Computed values

Q: What does DFT-HSE06 give for MnAlPb in Pnma?
A: The net spin moment is 1.35 Bohr magnetons per atom.

Q: What does EAM (force field) give for L12 TiPt$_{3}$ (uniaxial [111] strain of +2%, laterally clamped)?
A: The lowest zone-centre optic mode frequency (negative when imaginary) is 80.50 cm⁻¹.

Q: What does DFT (LDA) give for ordered Ge$_{0.25}$Si$_{0.75}$ in R$\bar{3}$ (biaxially strained by +1% in the (0001) plane)?
A: The electronic DOS in a window of about ±0.2 eV centered on the Fermi energy is 0.128 states/eV per atom.

Q: What does DFT-PBEsol give for Y3Au3Ag3Al2Ga in Imm2 (+3.6% uniaxial strain along [001], other dimensions held) (remark: without LO-TO splitting)?
A: The highest optical phonon frequency at Γ is 202 cm⁻¹.

Task: estimate the PET-OMat-S+D3(BJ) (machine-learned potential) result for Sr$_{2}$ZnSbAs in Cmc2$_{1}$.
Answer: enthalpy of formation -0.89 eV per atom

Q: What does DFT-HSE06 give for HfCu$_{2}$ in P6/mmm (biaxially strained by +2.25% in the (0001) plane)?
A: The theoretical band gap E$_{g}$ is 0.00 eV.

Q: What does DFT-r2SCAN give for MgBe5S2Te4 in P3m1 (+3% uniaxial strain along [0001], other dimensions held) (remark: without LO-TO splitting)?
A: The highest optical phonon frequency at Γ is 579 cm⁻¹.

Q: What does DFT-r2SCAN give for Sc$_{4}$P$_{3}$Se in I4/mmm?
A: The electronic DOS in a window of about ±0.2 eV centered on the Fermi energy is 0.229 states/eV per atom.

Task: estimate the DFT (LDA) result for CaPt$_{2}$GaGe in I4mm.
Answer: electronic DOS in a window of about ±0.2 eV centered on the Fermi energy 0.461 states/eV per atom

Q: What does SCAN+rVV10 give for ZrSe$_{3}$ in P2$_{1}$/m (biaxially strained by -1.5% in the (001) plane)?
A: The theoretical minimum direct energy gap is 0.667 eV.

Q: What does optB86b-vdW give for Rh$_{2}$In$_{2}$Sn in P$\bar{3}$m1?
A: The enthalpy of formation is -0.38 eV per atom.

Task: estimate the DFT-PBEsol result for La$_{2}$PTe in R$\bar{3}$m.
Answer: elastic-constant Debye temperature T$_{D}$ 265.5 K